Computed values

Compound; Space group; System; Method; Remark; Result
Rb4ZnCdGeSn; Cm; Cm order with 100% unlike pairs; DFT-PBEsol; -; calculated bandgap 0.30 eV
NbCo3Al2; P4/mmm; -; DFT-PBEsol; -; average volume per atom 12.0 A^3/atom
trigonal lanthanum hafnium bismuth oxide (LaHfBiO6); P312; -; MACE-MPA-0 (machine-learned potential); -; lowest zone-center optical phonon frequency (negative if imaginary) 76.46 cm⁻¹
Pb2Mg2SSe3; P4mm; at 4.5 GPa; DFT-HSE06; -; calculated smallest direct gap 1.401 eV
tetragonal Co3Mn2Al2Ni intermetallic; P-4m2; -; PBEsol+SOC; -; total magnetic moment per atom 1.12 Bohr magnetons per atom
orthorhombic barium cuprate; Cmmm; -; DFT-r2SCAN; -; average volume per atom 15.3 A^3/atom
orthorhombic calcium magnesium oxide; Pmmn; -; DFT-PBEsol; -; harmonic mean of the directional hole effective masses 0.891 m_e
tetragonal calcium manganese ruthenium silicide (CaMnRuSi2); I-4m2; moments aligned in the same direction; DFT-r2SCAN; -; average volume per atom 16.7 A^3/atom
trigonal NbTaSi3C5; P3m1; -; vdW-DF-C09; -; mean density of states in a window of roughly ±0.2 eV centred on EF 0.384 states/eV per atom
Mg2TiO4; P-3m1; -; rigid-ion Morse (force field); -; average volume per atom 11.8 A^3/atom
cubic manganese telluride; F-43m; -; DFT-HSE06; not the ground state; total magnetic moment per atom 2.50 Bohr magnetons per atom
SnSSe; Pmc21; -; r2SCAN+D3(BJ); -; energy difference ΔE with respect to the Pmn21 ordered configuration 2.148 meV per atom
orthorhombic Ga2In4AsSb5; Pmm2; -; MACE-MPA-0 (machine-learned potential); -; average volume per atom 32.8 A^3/atom
Zn3Hg2Se5; R3m; -; Stillinger-Weber (force field); -; "polycrystalline shear modulus in the Voigt-Reuss-Hill approximation 24.03 GPa; Young's modulus E in the Hill approximation 63.67 GPa; second-order elastic constant C11 103.6 GPa; second-order elastic constant C12 47.37 GPa; second-order elastic constant C13 39.27 GPa; second-order elastic constant C33 89.29 GPa"
monoclinic C6H18Si2Te; C2/c; -; rVV10; -; harmonic mean of the directional hole effective masses 2.946 m_e
CaPt2Al; P4/mmm; -; SevenNet-l3i5 (machine-learned potential); without LO-TO splitting; highest optical phonon frequency at Γ 285 cm⁻¹